Calculated properties

1. uncovered (0001) face of ruthenium, band of the wag of CH2 bonded to C and three Ru (one mode per cell) at the reacting site before the step Et* → CH2=CH2* + H* (earlier: Et is adsorbed alone), 1.0 nm² cell: r2SCAN+rVV10 share of the named motion in the band 71 %
2. bare W(110), P atom (in C4H10O2P; bonded to 2 O and C, and to W of the surface) of reacted BuPO3H2 (split into C4H10O2P (on W) and OH (on W)), coverage 0.67 per nm²: r2SCAN ΔSCF on r2SCAN+rVV10 geometries (remark: its lab check passed, but had no case like this; other products may be lower) core-level P 2p3/2 binding energy (from the Fermi level, calibrated to one measured line) 131.82 eV
3. α-AlF3(01-12) at its sixfold site, ligand transfer F* + Al(C2H5)3 → C2H5* + AlF(C2H5)2, which hands C2H5 to a top Al atom (originally bonded to 6 F), 1.92 nm² cell: HSE06-D3(BJ)//r2SCAN+rVV10 (remark: not checked against measurements; the product has a lower form) reaction energy (from the most strongly bound state found to the separated products) 3.03 eV
4. gaseous Hf(NMe2)3(NEtMe), name: tris(dimethylamido)(ethylmethylamido)hafnium: binary-encounter-Bethe (BEB) theory on G0W0 levels//ωB97X-D3(BJ) (remark: not checked against measurements) total electron-impact ionization cross section at 8 eV 0.0849 Å², total electron-impact ionization cross section at 10 eV 1.54 Å², total electron-impact ionization cross section at 12 eV 3.40 Å², total electron-impact ionization cross section at 15 eV 7.70 Å², total electron-impact ionization cross section at 20 eV 17.4 Å², total electron-impact ionization cross section at 30 eV 31.0 Å²
5. amorphous ternary oxide containing gallium and zinc in a mole ratio of 1 to 5, O atom (neighbours Zn at 1.90 Å (which has 4 O), Zn at 1.96 Å (3 O), Zn at 2.01 Å (4 O); 1.62 Å from the defect) at an O vacancy holding one H (charge 0; as H on metal; the missing O was bonded to 2 Ga and 1 Zn; nearest metals Ga at 1.9 Å, Ga at 2.1 Å, Zn at 2.5 Å, Zn at 2.8 Å and Zn at 2.8 Å): LAK on r2SCAN geometries (remark: a learned potential made the glass; it may ionize in a larger cell; this form is never the stable one in HSE06) net s spin on the atom (in its PAW sphere) 0.005 electrons, net p spin on the atom (in its PAW sphere) 0.077 electrons
6. Ru on B's site in free-standing monolayer h-BN: r2SCAN+rVV10 most stable charge with Fermi level in mid gap 0.00 e
7. cubic diamond (carbon), Tc on a lattice site (TcC), charge 0, spin 1/2, about D2d symmetry, nucleus: C with 4 C at 1.54 to 1.56 Å, 2.96 Å from the atom with the most spin, mean of 8 alike: hybrid DFT (HSE06) isotropic ¹³C hyperfine coupling a -1.10 MHz, axial ¹³C hyperfine coupling b (A∥ = a + 2b) 0.67 MHz, net spin on the atom (in its Voronoi cell) 0.000 electrons, net p spin on the atom (in its PAW sphere) -0.001 electrons
8. alpha-gallium(III) nitride, substitutional S on the N site neighboring a Ga vacancy defect (SN–VGa), charge -1, spin 1/2, about C1 symmetry, nucleus: Ga with 4 N at 1.92 to 1.95 Å, 1.94 Å from the atom with the most spin: r2SCAN on HSE06 geometries quadrupole coupling eQVzz/h of ⁶⁹Ga 11.5 MHz, net spin on the atom (in its Voronoi cell) -0.004 electrons
9. a-In–Ga–Zn–O with cation ratio In:Ga:Zn = 4:1:1, Zn atom (bonded to 4 O; 2.79 Å from the defect) at interstitial H (charge +1; as a hydroxyl; nearest metals In at 2.7 Å, Zn at 2.7 Å, Zn at 2.8 Å, In at 2.8 Å and In at 2.9 Å): DFT (r2SCAN) (remark: not checked against measurements; a learned potential made the glass; without the cell's charged background, about 0.2 eV higher per unit of positive charge; with the core hole its sign may differ) initial-state Zn 1s binding-energy shift (relative to its element's mean in the defect-free film) 0.23 eV, initial-state Zn 1s binding-energy shift (relative to the same atom without the defect) 0.17 eV
10. CoSi2 [Fm-3m], antisite disorder, long-range order parameter 0.74, where 1 is ordered and 0 random, begun with parallel moments: LDA on PBEsol geometries (remark: not fully relaxed) mean size of an atom's magnetic moment 0.02 μB, largest size of an atom's magnetic moment 0.98 μB
11. a-Si₃N₄ surface model with NH₂ and NH terminations (areal densities of 4.3 and 4.3 nm⁻², respectively), loss peak (mostly the N-H stretch of hydrogen-bonded NH bonded to two Si) in the infrared difference spectrum (after less before, reacting groups only, field normal to the surface, 20 cm-1 line width) of the step N-H* + Hf(NMe2)4 → N-Hf(NMe2)3* + HNMe2, 1.2 nm² cell: r2SCAN+rVV10 (remark: such values missed their lab check in r2SCAN+rVV10; one small patch, and a learned potential made the glass; the product may have lower forms) harmonic wavenumber 3440 cm-1
12. gas-phase abstraction Mo((CH3)3CN)2(N(CH3)2)2 + CH3 → Mo((CH3)3CN)2(CH3NCH2)(N(CH3)2) + CH4: transition-state theory with Eckart tunneling on PBE0-D3(BJ)//ωB97X-D3(BJ) (remark: not checked against measurements) log10 of the rate constant in cm³ molecule⁻¹ s⁻¹ (100 °C, high-pressure limit) -15.6, log10 of the rate constant in cm³ molecule⁻¹ s⁻¹ (200 °C, high-pressure limit) -15.2, log10 of the rate constant in cm³ molecule⁻¹ s⁻¹ (300 °C, high-pressure limit) -14.9, log10 of the rate constant in cm³ molecule⁻¹ s⁻¹ (400 °C, high-pressure limit) -14.7
13. amorphous Ga2O3, O atom (neighbours Ga at 1.83 Å (which has 4 O), Ga at 1.93 Å (5 O), Ga at 1.97 Å (4 O); 3.03 Å from the defect) at an O vacancy (charge 0; the missing O was bonded to 3 Ga; nearest metals Ga at 1.4 Å, Ga at 1.7 Å, Ga at 2.3 Å, Ga at 3.3 Å and Ga at 3.4 Å): DFT (r2SCAN) (remark: such values missed their lab check; a learned potential made the glass; includes a lasting rearrangement of the glass) quadrupole coupling C_Q of ¹⁷O 5.62 MHz, field-gradient asymmetry η 0.32
14. Si₀.₅Ge₀.₅(100)(2×1) surface with one chlorine atom bonded to each end of every dimer, surface Cl atom (bonded to Si of the adsorbate; 3.6 Å above the adsorbate-free surface's top heavy atom) beside reacted Si2H6 (split into ClH3Si (with Cl from the slab, with no bond to the surface) and SiH3 (on Ge)), coverage 0.82 per nm²: PBEsol ΔSCF on r2SCAN+rVV10 geometries (remark: its lab check passed, but had no case like this; one random arrangement of the alloy; other products may be lower) core-level Cl 2p3/2 binding energy (from the vacuum level of the adsorbate-free surface, calibrated to one measured line) 205.18 eV
15. amorphous ternary oxide containing gallium and zinc in a mole ratio of 2 to 1, O atom (bonded to 2 Ga and 1 Zn; 3.82 Å from the defect) at an O vacancy with two H 3.4 and 5.8 Å away (charge +2; as one H on metal and a hydroxyl; the missing O was bonded to 2 Ga and 1 Zn; the metals nearest to the vacant site are Ga at 1.7 Å, Ga at 2.0 Å, Zn at 2.2 Å, Ga at 3.3 Å and Zn at 3.4 Å): DFT (r2SCAN) (remark: such values missed their lab check; a learned potential made the glass; includes a lasting rearrangement of the glass) quadrupole coupling C_Q of ¹⁷O 5.37 MHz, field-gradient asymmetry η 0.34
16. Ti3SiC2 [P63/mmc], Ca on Si's site: DFT (r2SCAN) Bader charge of Ca 0.92 e, magnetic moment of Ca 0 μB, relaxation volume 10.1 Å³, shortest Ca-Ti distance 2.81 Å, shortest Ca-Si distance 3.05 Å, shortest Ca-C distance 3.62 Å
17. Ge-H scission by NH₂O⁻ (aq., Ge(SiH₃)₃-H cluster for SiGe), 3 further explicit waters, etchant at 1 mol/L, associative path: ωB97M-V/SMD//B3LYP-D4 (remark: this method missed its lab check) electronic energy of the reactant complex relative to the separated reactants -34.4 kJ/mol, electronic energy of the first transition state relative to the separated reactants (Ge-O forms) 32.3 kJ/mol, electronic energy of the intermediate relative to the separated reactants (adduct) 21.9 kJ/mol, electronic energy of the second transition state relative to the separated reactants (Ge-H breaks and H transfer) 73.4 kJ/mol, electronic energy of the product complex relative to the separated reactants -0.1 kJ/mol
18. germanium (111) surface, fully chlorine-terminated with one Cl per top Ge atom, after adsorbing 1.6 Cl per nm², reaction Cl(g) → Cl(surface), 1.25 nm² cell: HSE06//r2SCAN+rVV10 (remark: r2SCAN+rVV10 missed its lab check on metals; a rebuilt layer, which a real surface needn't reach) mean reaction energy (from zero up to this coverage) -1.60 eV
19. the aqueous cleavage of the Si-H bond of SiH(SiH3)F-H (a cluster model of silicon) by F⁻, 3 further explicit waters, etchant at 1 mol/L, associative path: r2SCAN-D4/SMD//B3LYP-D4 (remark: this method missed its lab check) Gibbs energy barrier at 25 °C (largest rise from the reactants or any minimum reached first) 70.0 kJ/mol, log10 of the Eyring rate per bond in s⁻¹ (25 °C, 1 mol/L of etchant) 0.5
20. lanthanum interstitial in amorphous WO₃, charge +3, Fermi level at mid-gap, mean over cells' lowest sites: DD-PBE0 on r2SCAN geometries (remark: not checked against measurements; a learned potential made the glass; the glass settled further in some cells) solution energy (against a free La atom) -16.07 eV
21. a-InGaZnO₄ at a low density of 4.75 g/cm³, O atom (bonded to 2 In and 1 Zn; 3.63 Å from the defect) at interstitial H (charge +1; as a hydroxyl; nearest metals Ga at 2.4 Å, Zn at 2.6 Å, In at 2.7 Å, Ga at 3.2 Å and Zn at 3.3 Å): DFT (r2SCAN) (remark: not checked against measurements; a learned potential made the glass; includes a lasting rearrangement of the glass; without the cell's charged background, about 0.2 eV higher per unit of positive charge; with the core hole its sign may differ) initial-state O 1s binding-energy shift (relative to its element's mean in the defect-free film) -0.62 eV, initial-state O 1s binding-energy shift (relative to the same atom without the defect) -0.28 eV
22. B1 magnesia, substitutional Ni on the Mg site (NiMg), charge +1, spin 1/2, about D4h symmetry, nucleus: Mg with 6 O at 2.07 to 2.31 Å, 4.25 Å from the atom with the most spin, mean of 4 alike: r2SCAN on HSE06 geometries quadrupole coupling eQVzz/h of ²⁵Mg 6.97 MHz, net spin on the atom (in its Voronoi cell) 0.001 electrons
23. the reaction SiH2Cl2* → SiH2Cl* + Cl* on Si-terminated C54-TiSi2(111) precovered with 1.7 C6H6 per nm², 1.82 nm² cell: optB88-vdW//rev-vdW-DF2 (remark: the same calculation in rev-vdW-DF2 missed its lab check on clean surfaces' barriers; it may split as it lands; the saddle has no imaginary mode on a rigid slab) activation barrier from the adsorbed reactant 0.11 eV
24. gaseous Zr(NMe2)(OH)3, name: (dimethylamido)trihydroxozirconium: binary-encounter-Bethe (BEB) theory on G0W0 levels//ωB97X-D3(BJ) (remark: not checked against measurements) total electron-impact ionization cross section at 10 eV 0.304 Å², total electron-impact ionization cross section at 12 eV 0.894 Å², total electron-impact ionization cross section at 15 eV 2.99 Å², total electron-impact ionization cross section at 20 eV 7.20 Å², total electron-impact ionization cross section at 30 eV 13.1 Å², total electron-impact ionization cross section at 50 eV 18.4 Å²
25. c-elemental silicon, Pt on a lattice site neighboring a F interstitial defect (Pt_Si–Fᵢ), net spin 1 μB at charge 0 and 0 μB at charge -1, in a metastable form at charge -1: r2SCAN + one-dimensional multiphonon theory with HSE06 coupling (remark: one charge would lose its carrier to a band; such values missed their lab check badly, and real capture can be far faster) direct multiphonon capture cross-section at 300 K (electron capture at charge 0) 1e-16 cm²
26. the reaction SiHCl3* → SiCl3* + H* on Si-terminated MnP-type RhSi(011) (axes b < a < c) precovered with 3.8 PF3 per nm², 1.58 nm² cell: optB88-vdW//rev-vdW-DF2 (remark: the same calculation in rev-vdW-DF2 missed its lab check on clean surfaces' barriers) activation barrier from the adsorbed reactant 0.40 eV, energy of the transition state relative to the gas-phase reactant -0.17 eV
27. non-crystalline In₂O₃, O atom (bonded to 4 In; 3.94 Å from the defect) at an O vacancy holding one H (charge +1; as H on metal; the missing O was bonded to 4 In; nearest metals In at 2.0 Å, In at 2.4 Å, In at 2.5 Å, In at 2.6 Å and In at 3.4 Å): DFT (r2SCAN) (remark: not checked against measurements; a learned potential made the glass; without the cell's charged background, about 0.2 eV higher per unit of positive charge; with the core hole its sign may differ) initial-state O 1s binding-energy shift (relative to its element's mean in the defect-free film) -0.05 eV, initial-state O 1s binding-energy shift (relative to the same atom without the defect) 0.01 eV
28. gaseous Co(OAc)3, name: tris(acetato)cobalt: ωB97M-V//ωB97X-D3(BJ) (remark: not checked against measurements; not a one-electron transition, so may not be a spectrum's first strong band) anion vertical detachment energy 4.52 eV
29. amorphous In-Ga-Zn oxide (In:Ga:Zn = 1:2:1), O atom (bonded to 1 In and 2 Ga; 3.62 Å from the defect) at an O vacancy (charge 0; the missing O was bonded to 1 In, 1 Ga and 1 Zn; nearest metals Ga at 1.7 Å, Zn at 1.7 Å, In at 2.9 Å, Ga at 3.1 Å and Ga at 3.2 Å): DFT (r2SCAN) (remark: not checked against measurements; a learned potential made the glass; includes a lasting rearrangement of the glass; with the core hole its sign may differ) initial-state O 1s binding-energy shift (relative to its element's mean in the defect-free film) -0.17 eV, initial-state O 1s binding-energy shift (relative to the same atom without the defect) -0.01 eV
30. ZrO2 [Pca21], interstitial Si: hybrid DFT (HSE06) (remark: a lower state may be missing; the host's gap may be too narrow; this method missed its lab check) transition level above valence band (0/-2) 4.83 eV, transition level below conduction band (0/-2) 0.70 eV, transition level above valence band (-2/-4) 4.96 eV, transition level below conduction band (-2/-4) 0.57 eV
31. Co [Fm-3m], Mn-F pair (Mn on Co's site and F off-centre on a vacant Co site), 108-site supercell: PBEsol on rescaled r2SCAN geometries (remark: the same calculation in r2SCAN missed its lab check on indium's pairs in Cu and Ag; may include binding to the vacancy beside F) binding energy (of the most stable configuration found, positive if they attract) 0.270 eV
32. α-cristobalite SiO₂(101) surface with a single-silanol density of 4.9 nm⁻², reaction O-Ni(dmamp)* + H2O → O-Ni(OH)* + Hdmamp (co-reactant's ligand exchange; following O-H* + Ni(dmamp)2 → O-Ni(dmamp)* + Hdmamp; the grafted Ni is bonded to one O and one OH of the surface; dmamp = 1-dimethylamino-2-methyl-2-propoxo), 1.63 nm² cell: HSE06-D3(BJ)//r2SCAN+rVV10 (remark: not checked against measurements; the reference surface isn't in its lowest form; the reference surface relaxed to a lower form) desorption energy of the gaseous product 1.31 eV